First-principles data

According to SevenNet-0 (machine-learned potential), Cu6 Mo1 O8 in Pm-3, #200 (-3.6% uniaxial deformation along [110]) has an atomic volume of 11.3 Å³/atom. According to MACE-MPA-0 (machine-learned potential), La2MnCuSi4 in Amm2 has a minimum optical phonon frequency ω_min at the Γ point (imaginary modes negative) of 56.00 cm⁻¹. At the DFT-PBEsol level, SrFe2HfO6 in P-6m2 shows an enthalpy of formation of -1.60 eV per atom. At the DFT-r2SCAN level, Co4 Ru1 Si5 in Cmmm, #65 (remark: doubtful: it includes the strain energy of another functional's geometry) shows an enthalpy of formation of -0.34 eV per atom. According to DFT-r2SCAN, B2 Co1 O4 in C2/c, #15 (moments aligned in the same direction) has a net magnetization of 0.43 μB per atom. According to GAM, Mg4La4CdAg3In4 in P-43m has an atomic volume of 26.5 Å³/atom. At the DFT-r2SCAN level, Co3 Fe1 Zn4 in P4/mmm, #123 ((001) plane strained biaxially by -1.5%) shows a D(E) averaged from about 0.2 eV below to about 0.2 eV above E_F of 0.435 states/eV per atom, a spin polarisation near the Fermi level of -29.98 %, a maximum atom-resolved spin moment of 2.696 μB, a ΔE vs. the undeformed cell of 3.386 meV atom⁻¹ and an average of the two in-plane principal stresses (tension taken as positive) of -2.667 GPa. At the DFT-PBEsol level, Ge6 Ti1 Zr2 in C222, #21 (remark: without LO-TO splitting) shows an ω_max(Γ) of 256 cm⁻¹.